First-principles data

Calculations on Pb2 Se1 Sn1 Te3 Zn1 (Pm) with DFT-PBEsol yield an atomic volume of 30.5 A^3/atom.
Calculations on Ag2 S2 Se1 Si1 Te1 Zn1 (P1) with DFT-PBEsol yield a vL (polycrystal) of 4.040 km/s, a transverse elastic wave velocity in the polycrystal of 1.894 km/s and a Debye temperature from elastic constants of 223.9 K.
With DFT-HSE06, we obtain for Al3 As1 Bi3 In1 (Amm2) (in the InAl₃AsSb₃ lattice) a calculated band gap Eg of 0.33 eV.
Calculations on Hf1 Mo2 N4 Nb1 (P3m1) with DFT-PBEsol (remark: doubtful: the average over energy may be far from the value at the Fermi level itself, and can even change the other way) yield a near-Fermi-level density of states (DOS, window half-width ≈ 0.2 eV) of 0.498 states/eV per atom.